Within r2SCAN+SOC, the (11-20) surface of Na2CdSTe (P3m1) (9.1 Å film) (remark: doubtful: it includes the strain energy of another functional's geometry) is found to have a surface energy of 0.4 J/m2. Within vdW-DF-cx, a (11-20)-oriented Y2AsSb surface (P63/mmc) (10.4 Å slab) (remark: doubtful: it includes the strain energy of another functional's geometry) is found to have a surface energy of 1.4 J/m2. Within BEEF-vdW, a (101)-oriented Zn3Pt2Rh surface (P4/mmm) (11.4 Å slab) is found to have a surface energy of 1.7 J/m2. a (010)-oriented Ta2AlScO8 surface (Cmmm) (10.1 Å slab) was studied in MACE-MPA-0 (machine-learned potential), where its surface energy equals 0.4 J/m2. a (11-20)-oriented Sn6AuCo surface (R-3) (12.6 Å slab) was studied in PET-OMat-S (machine-learned potential), where its surface energy equals 0.6 J/m2. In experiments on InP (F-43m), the surface energy is 0.86 J/m² (single crystal, (110) face, indentation bend fracture). Within r2SCAN+D3(BJ)-ATM, a (100)-oriented InP surface (P42/mnm) (7.2 Å slab) is found to have a surface energy of 0.6 J/m2. Within PBEsol, a (11-20)-oriented HgCd4S4Se surface (R3m) (8.3 Å slab) is found to have a surface energy of 0.4 J/m2. Within WC, a (110)-oriented L10 NiFe surface (P4/mmm) (7.0 Å slab) is found to have a surface energy of 3.1 J/m2. a (100)-oriented Al2In3P2As3 surface (Imm2) (4.1 Å slab) was studied in PBEsol, where its surface energy equals 0.6 J/m2. a (0001)-oriented Al3Ir surface (P63/mmc) (11.6 Å slab) was studied in r²SCAN, where its surface energy equals 1.5 J/m2. Within HSE06, the (10-10) surface of ScHf2N3 (P-3m1) (8.2 Å film) (remark: doubtful: it includes the strain energy of another functional's geometry) is found to have a surface energy of 3.1 J/m2. Within HSE06, a (11-20)-oriented Y2CN2O2 surface (P-3m1) (3.7 Å slab) is found to have a surface energy of 0.9 J/m2. a (110)-oriented CdMg2N2 surface (I4/mmm) (8.8 Å slab) was studied in r2SCAN+rVV10, where its surface energy equals 0.8 J/m2. The (001) surface of SrCuGe (P213) (12.9 Å film) was studied in PET-MAD-S 1.6 (machine-learned potential), where its surface energy equals 0.9 J/m2. a (010)-oriented NiPt3Co4 surface (Immm) (9.3 Å slab) was studied in EAM (force field), where its surface energy equals 2.5 J/m2. a (100)-oriented FeZr3 surface (Cmcm) (6.5 Å slab) was studied in r2SCAN+rVV10 (remark: doubtful: it includes the strain energy of another functional's geometry), where its surface energy equals 2.1 J/m2. Within LDA, the (110) surface of YHf4Ru5 (P4/mmm) (9.1 Å film) (remark: doubtful: it includes the strain energy of another functional's geometry) is found to have a surface energy of 2.7 J/m2. a (100)-oriented CoEuGe3 surface (I4mm) (6.4 Å slab) was studied in PBEsol, where its surface energy equals 1.2 J/m2. Within PET-MAD-S 1.6 (machine-learned potential), the (110) surface of Y2ZnIn (P4/mmm) (12.7 Å film) is found to have a surface energy of 1.1 J/m2. a (100)-oriented Al4CuCo2Ru surface (I4/mmm) (7.9 Å slab) was studied in PET-OMat-S (machine-learned potential), where its surface energy equals 1.9 J/m2. a (110)-oriented AgZr4Hf surface (P4/mmm) (4.4 Å slab) was studied in r²SCAN, where its surface energy equals 1.5 J/m2. a (100)-oriented PdPtBa2 surface (P21/m) (11.4 Å slab) was studied in PBEsol, where its surface energy equals 0.6 J/m2. The (110) surface of ScZr5Zn4 (P4/mmm) (6.9 Å film) was studied in r²SCAN, where its surface energy equals 1.6 J/m2. Experimentally, Mo (Im-3m) has a mean surface energy of 1.96 J/m² (solid-vapor, at the melting point). The (001) surface of Mo (Pm-3n) (5.6 Å film) was studied in r2SCAN+SOC, where its surface energy equals 3.1 J/m2. Within LDA, a (101)-oriented SnCa4P surface (P4/mmm) (16.4 Å slab) (remark: doubtful: it includes the strain energy of another functional's geometry) is found to have a surface energy of 0.6 J/m2. The (101) surface of NbSn2 (I4/mcm) (10.8 Å film) was studied in LDA (remark: doubtful: it includes the strain energy of another functional's geometry), where its surface energy equals 1.3 J/m2. a (110)-oriented Pt3S4Te2 surface (C2/m) (11.3 Å slab) was studied in r²SCAN (remark: doubtful: it includes the strain energy of another functional's geometry), where its surface energy equals 1.1 J/m2. Within PBEsol+D3, a (010)-oriented PbK2SeTe surface (P21/m) (11.3 Å slab) (remark: doubtful: it includes the strain energy of another functional's geometry) is found to have a surface energy of 0.3 J/m2. a (100)-oriented Cu5Pt4 surface (I4/mmm) (15.8 Å slab) was studied in r²SCAN, where its surface energy equals 2.0 J/m2. Within PBEsol, a (001)-oriented TiMnF6 surface (Fm-3m) (7.9 Å slab) is found to have a surface energy of 0.2 J/m2. Within WC, a (110)-oriented AlIn2As3 surface (C2221) (11.3 Å slab) (remark: doubtful: it includes the strain energy of another functional's geometry) is found to have a surface energy of 0.8 J/m2. Within HSE06, a (100)-oriented LaS2 surface (Pnma) (12.1 Å slab) is found to have a surface energy of 1.0 J/m2.